Computed values

| compound | space group | system | method | remark | near-Fermi-level density of states (DOS, window half-width ≈ 0.4 eV) [states/eV per atom] |
|---|---|---|---|---|---|
| TaSn2PtSe8 | Pm, No. 6 | neutral missing Se atom (site 2 of 8), supercell of 36 atoms | v2-sregTM | doubtful: the average over energy may be far from the value at the Fermi level itself, and can even change the other way | 0.257 |
| Au6CuAgSn6 | R3, No. 146 | - | rev-vdW-DF2 | - | 0.356 |